Calculated properties

Fe2MnSi (Fm-3m, #225), Be(Fe) defect, Be doping level: 25% by DFT-r2SCAN → density of states within about 0.4 eV of the Fermi energy 0.703 states/eV per atom, spin polarisation in the vicinity of the Fermi level -3.17 %, net magnetic moment of the simulation cell (spin only) 10.04 μ_B, maximum atom-resolved spin moment 2.680 μ_B
Ga3RuSc (Pm-3m, #221) by DFT (LDA) → density of states within about 0.4 eV of the Fermi energy 0.372 states/eV per atom
Zr2TiN2 (C2/m), neutral Ti-on-Zr antisite (4-fold site), 30-atom cell by DFT (LDA) → density of states within about 0.4 eV of the Fermi energy 0.476 states/eV per atom
CoNb6Rh (Pm-3, #200) by MS0 → density of states within about 0.4 eV of the Fermi energy 0.884 states/eV per atom
La6NO5 (C2/m, #12), Sr(La) defect (site 1 of 2), 1 of 18 replaced by SOGGA → density of states within about 0.4 eV of the Fermi energy 0.388 states/eV per atom
Au2Cu (I4/mmm), Ag substituting for Au, 1 in 18 by DFT-PBEsol → density of states within about 0.4 eV of the Fermi energy 0.282 states/eV per atom
Co7Ge3Si3Ti4 (R3m, #160), Ge(Co) (q = 0) defect (6-fold site), supercell size: 34 atoms by MS0 → density of states within about 0.4 eV of the Fermi energy 0.704 states/eV per atom
Pd7SeTe8 (P3m1, #156), small pair separation by r²SCAN+SOC → density of states within about 0.4 eV of the Fermi energy 0.534 states/eV per atom